Simulation summary

| formula | space group | case | theory | remark | result |
|---|---|---|---|---|---|
| (2×2) adatom and rest-atom reconstruction of bare Si(111) | - | Cl atom (bonded to Si of the surface) of reacted SiMe3Cl (split into C3H9Si (on Si) and Cl (on Si)), surface coverage 0.65 nm⁻² | r2SCAN on r2SCAN+rVV10 geometries | the real surface's full reconstruction is left out; other products may be lower | ground-state Bader charge of Cl -0.76 e; final-state partial charge on Cl from Bader analysis, including the charge of the core hole -0.04 e; increase in the adsorbate's Bader electron population with the core hole (an overestimate of the charge transfer) 0.25 |
| p(2×2)-O/Ir(111) (0.25 ML, fcc hollow) | - | Cl atom (bonded to Ge, and to Ir of the surface) of intact adsorbed GeCl4, surface coverage 0.98 nm⁻² | r2SCAN on r2SCAN+rVV10 geometries | at best metastable, as a reacted form is lower | ground-state Bader charge of Cl -0.42 e; final-state partial charge on Cl from Bader analysis, including the charge of the core hole 0.03 e; increase in the adsorbate's Bader electron population with the core hole (an overestimate of the charge transfer) 0.64 |
| bare 4H-SiC(11-20) | - | Cl atom (bonded to Hf; Cl-Hf 2.33 Å) of intact adsorbed HfCl4, coverage 0.93 per nm² | r2SCAN on r2SCAN+rVV10 geometries | - | ground-state Bader charge of Cl -0.59 e; final-state partial charge on Cl from Bader analysis, including the charge of the core hole 0.09 e; increase in the adsorbate's Bader electron population with the core hole (an overestimate of the charge transfer) 0.30 |
| hydroxylated monoclinic ZrO2(-111), with 4.5 bridging OH per nm² | - | Cl atom (bonded to Ta) of intact adsorbed TaCl5, coverage 0.75 per nm² | r2SCAN on r2SCAN+rVV10 geometries | a bond of the surface opens | ground-state Bader charge of Cl -0.58 e; final-state partial charge on Cl from Bader analysis, including the charge of the core hole 0.09 e; increase in the adsorbate's Bader electron population with the core hole (an overestimate of the charge transfer) 0.25 |
| CoSi2(111) (bare, Si-Co-Si termination) | - | Cl atom (in Cl2Ga; bonded to Ga) of reacted GaCl3 (split into Cl2Ga (on Co and Si) and Cl (on Co and Si)), surface coverage 0.91 nm⁻² | r2SCAN on r2SCAN+rVV10 geometries | other products may be lower | ground-state Bader charge of Cl -0.53 e; final-state partial charge on Cl from Bader analysis, including the charge of the core hole 0.07 e; increase in the adsorbate's Bader electron population with the core hole (an overestimate of the charge transfer) 0.67 |
| clean α-Al2O3(0001) | - | Cl atom (bonded to W; Cl-W 2.27 Å) of intact adsorbed WOCl4, surface coverage 0.73 nm⁻² | r2SCAN on r2SCAN+rVV10 geometries | partly dissociated, with a bond stretched by over 18%; at best metastable, as a reacted form is lower; a bond of the surface opens | ground-state Bader charge of Cl -0.43 e |
| TiAlN2 | I41/amd | interstitial Cl, most stable site, Cl takes a site of N and pushes that atom out, Cl next to 3 Al and 3 Ti and 5 N, host N displaced off the lattice sites | r²SCAN | - | Cl Bader charge -1.04 e; volume of the Cl atom's Bader basin 15.7 Å3 |
| bare Pd(111) | - | Cl atom (in Cl4W; bonded to W) of the adsorbed product of the step WCl5 → WCl4* + Cl*, coverage 0.95 per nm² | r2SCAN on r2SCAN+rVV10 geometries | the product may have lower forms | ground-state Bader charge of Cl -0.47 e; final-state partial charge on Cl from Bader analysis, including the charge of the core hole 0.03 e; increase in the adsorbate's Bader electron population with the core hole (an overestimate of the charge transfer) 0.77 |
| AlN(10-10) fully covered with Al-NH2 and N-H groups (one NH2 per top Al, one H per top N) | - | Cl atom (bonded to B; accepting an H bond from N; one of 2 alike) of intact adsorbed BCl3, surface coverage 1.08 nm⁻² | r2SCAN on r2SCAN+rVV10 geometries | - | ground-state Bader charge of Cl -0.72 e; final-state partial charge on Cl from Bader analysis, including the charge of the core hole 0.01 e; increase in the adsorbate's Bader electron population with the core hole (an overestimate of the charge transfer) 0.14 |
| β-Si3N4(0001) termination carrying 6.0 OH + 6.0 NH per nm² | - | Cl atom (bonded to B; accepting 2 H bonds from O) of intact adsorbed BCl3, surface coverage 0.67 nm⁻² | r2SCAN on r2SCAN+rVV10 geometries | the surface is metastable, as it has a lower form; a bond of the surface opens | ground-state Bader charge of Cl -0.70 e; final-state partial charge on Cl from Bader analysis, including the charge of the core hole 0.03 e; increase in the adsorbate's Bader electron population with the core hole (an overestimate of the charge transfer) 0.15 |